First-principles data

Q: What does HSE06 + SOC give for Sb_Si at the a-Ti0.33Si0.67/Si contact (plane 4, site 1, 4 Si neighbours, sample 3)?
A: The bulk-to-site segregation energy is -0.39 eV and the ΔSBH for electrons is -1.027 eV.

Q: What does HSE06 + SOC give for Al for Si in plane 4 (site 1, with 2 Ge and 2 Si as neighbours) at a contact of amorphous Ti0.50(Si,Ge)0.50 on Si0.5Ge0.5, sample 14?
A: The bulk-to-site segregation energy is -0.4 eV and the ΔSBH for electrons is 0.748 eV.

Task: estimate the HSE06 + SOC result for interstitial As in the amorphous film of an a-Ti0.62Si0.38/Si contact (site 1, 3 Ti and 3 Si neighbors, sample 2).
Answer: bulk-to-site segregation energy -1.55 eV and ΔSBH for electrons 0.150 eV

Task: estimate the HSE06 + SOC result for Sn for Ge in plane 1 (site 3, with 1 Ti, 2 Ge and 1 Si as neighbours) at a contact of amorphous Ti0.33(Si,Ge)0.67 on Si0.5Ge0.5, sample 2.
Answer: bulk-to-site segregation energy -0.4 eV and ΔSBH for electrons -0.028 eV

Task: estimate the HSE06 + SOC result for S_Si at the a-Ni0.50Si0.50/Si contact (plane 1, site 1, 4 Si neighbours, sample 3).
Answer: bulk-to-site segregation energy -1.74 eV and ΔSBH for electrons -0.756 eV

Q: What does r2SCAN (our DFT code, unrelaxed) give for the B dopant in a void of the amorphous Ti0.50(Si,Ge)0.50 contact layer on Si0.5Ge0.5 (sample 3, site 2, no neighboring atoms)?
A: The bulk-to-site segregation energy is 1.08 eV and the ΔSBH for electrons is 0.094 eV.

Q: What does r2SCAN (VASP, relaxed, k points: 4) give for the Ga dopant occupying Si site 1 in layer 3 of an amorphous Ti0.50(Si,Ge)0.50 contact to Si0.5Ge0.5 (2 Ge and 2 Si nearest neighbors, sample 3)?
A: The bulk-to-site segregation energy is -0.38 eV, the ΔSBH for electrons is 0.235 eV and the excess volume introduced by the dopant is -2.86 Å^3.

Q: What does HSE06 (VASP, unrelaxed) give for wide sample 3 of the Si0.5Ge0.5/amorphous Ti0.50(Si,Ge)0.50 interface with S in place of Si at site 3 of layer 4 (surrounded by 2 Ge and 2 Si)?
A: The bulk-to-site segregation energy is -1.03 eV and the ΔSBH for electrons is -0.584 eV.

Q: What does r2SCAN (VASP, relaxed, k points: 4) give for B for Si in plane 1 (site 1, with 4 Si as neighbours) at a contact of amorphous Ni0.50Si0.50 on Si, sample 3?
A: The bulk-to-site segregation energy is -0.21 eV, the ΔSBH for electrons is 0.068 eV and the excess volume introduced by the dopant is -16.5 Å^3.

Task: estimate the HSE06 (our DFT code, unrelaxed, k points: 2) result for P for Si in plane 2 (site 1, with 4 Si as neighbours) at a contact of amorphous Ni0.50Si0.50 on Si, sample 3.
Answer: bulk-to-site segregation energy -1.07 eV and ΔSBH for electrons -0.744 eV

Q: What does HSE06 (VASP, unrelaxed, k points: 2) give for sample 2 of the Si0.5Ge0.5/amorphous Ti0.62(Si,Ge)0.38 junction with Si replaced by As at site 3 of plane 2 (neighbour shell of 1 Ti, 2 Ge and 2 Si)?
A: The bulk-to-site segregation energy is -0.65 eV and the ΔSBH for electrons is -0.270 eV.

Task: estimate the r2SCAN (our DFT code, unrelaxed) result for Ga_Si at the a-Ni0.50Si0.50/Si contact (plane 2, site 3, 4 Si neighbours, sample 4).
Answer: bulk-to-site segregation energy -0.13 eV and ΔSBH for electrons 0.189 eV

Task: estimate the HSE06 (our DFT code, unrelaxed) result for wide model 6 of the a-Ti0.50Si0.50/Si interface with B_Si in plane 2 (site 5, 4 Si in the first shell).
Answer: bulk-to-site segregation energy -0.84 eV and ΔSBH for electrons 0.196 eV

Task: estimate the HSE06 (VASP, unrelaxed, k points: 2) result for sample 2 of the Si0.5Ge0.5/amorphous Ti0.33(Si,Ge)0.67 junction with Si replaced by In at site 2 of plane 1 (neighbour shell of 1 Ti, 2 Ge and 2 Si).
Answer: bulk-to-site segregation energy -0.59 eV and ΔSBH for electrons 0.206 eV

Q: What does r2SCAN (VASP, unrelaxed) give for Se_Si at the a-Ni0.50Si0.50/Si contact (plane 2, site 2, 4 Si neighbours, sample 4)?
A: The bulk-to-site segregation energy is -1.31 eV and the ΔSBH for electrons is -0.846 eV.

Q: What does HSE06 + SOC give for the Ga-for-Si substitution in layer 2 of a-Co0.50Si0.50/Si interface sample 1 (site 4, NN: 2 Co + 3 Si)?
A: The bulk-to-site segregation energy is -1.07 eV and the ΔSBH for electrons is -0.03 eV.

Q: What does r2SCAN (VASP, unrelaxed) give for P for Si in plane 3 (site 4, with 4 Si as neighbours) at a contact of amorphous Ti0.50Si0.50 on Si, sample 14?
A: The bulk-to-site segregation energy is -0.51 eV and the ΔSBH for electrons is -0.249 eV.

Q: What does HSE06 + SOC give for wide sample 4 of the contact of amorphous Ti0.50(Si,Ge)0.50 on Si0.5Ge0.5 with Ge replaced by Se at plane 4, site 5 (2 Ge and 2 Si neighbours)?
A: The bulk-to-site segregation energy is -1.38 eV and the ΔSBH for electrons is -0.230 eV.

Q: What does HSE06 + SOC give for interstitial C in the amorphous film of an a-Ti0.50Ge0.50/Ge contact (site 1, 3 Ti and 1 Ge neighbors, sample 2)?
A: The bulk-to-site segregation energy is -0.8 eV and the ΔSBH for electrons is 0.04 eV.

Q: What does HSE06 + SOC give for the P dopant occupying Si site 1 in layer 3 of an amorphous Ti0.50(Si,Ge)0.50 contact to Si0.5Ge0.5 (2 Ge and 2 Si nearest neighbors, sample 2)?
A: The bulk-to-site segregation energy is -0.77 eV and the ΔSBH for electrons is -0.367 eV.

Q: What does HSE06 + SOC give for Al_Si in the film at the a-Ti0.50Si0.50/Si interface (sample 6, site 7, neighbors: 7 Ti, 3 Si)?
A: The bulk-to-site segregation energy is -1.23 eV and the ΔSBH for electrons is 0.000 eV.

Task: estimate the HSE06 (VASP, unrelaxed) result for Se for Si in the film (site 1, with 2 Ti and 2 Si as neighbours) at a contact of amorphous Ti0.50Si0.50 on Si, wide sample 9.
Answer: bulk-to-site segregation energy -2.12 eV and ΔSBH for electrons -0.109 eV

Task: estimate the HSE06 + SOC result for Sn for Si in plane 1 (site 1, with 1 Mo and 4 Si as neighbours) at a contact of amorphous Mo0.33Si0.67 on Si, sample 2.
Answer: bulk-to-site segregation energy -0.27 eV and ΔSBH for electrons 0.07 eV

Q: What does HSE06 + SOC give for P_Ge at the a-Ti0.50Ge0.50/Ge contact (plane 2, site 2, 4 Ge neighbours, sample 1)?
A: The bulk-to-site segregation energy is -0.61 eV and the ΔSBH for electrons is -0.280 eV.